{"compound": "KGdO2", "space_group": "R-3m", "method": "DFT-PBEsol", "lattice constant a [Å]": 3.497, "lattice constant c [Å]": 18.50, "density [g/cm³]": 5.807, "mean distance to the nearest neighbour [Å]": 2.444, "experiment": "a = 3.51, c = 18.62 Å (α-NaFeO2 type, X-ray powder diffraction), density 5.73 g/cm³ (α-NaFeO2 type, X-ray density)"}
{"compound": "rhombohedral Li2FeNi3O8", "space_group": "R-3m", "system": "+3% uniaxial strain parallel to [0001]", "method": "DFT-PBEsol", "remark": "doubtful", "lattice constant a [Å]": 5.618, "lattice constant c [Å]": 14.19, "density [g/cm³]": 4.800, "mean distance to the nearest neighbour [Å]": 1.901, "shortest distance from Li to its first shell of neighbours [Å]": 1.938, "longest distance from Li to its first shell of neighbours [Å]": 1.965}